Calculated properties

crystal  case  method  remark  surface energy per unit area (mean of both faces, relative to the equally strained crystal) [J/m2]  excess energy over the strain-free bulk monoclinic polymorph (P21/c) [meV per cation]  absolute difference in E_vac between the top and bottom surfaces [eV]
antipolar o-Hf0.5Zr0.5O2 (211) film (Pbca, freestanding, 5 cation layers thick)  orientation given for a 10.0 Å × 5.2 Å × 5.1 Å cell, alternating hafnium and zirconium planes, biaxial strain ε = +1.5%, bare surfaces  r2SCAN on r2SCAN+rVV10 geometries  not checked against measurements; it may have no barrier to the lower form; only metastable  1.37  452.6  0.05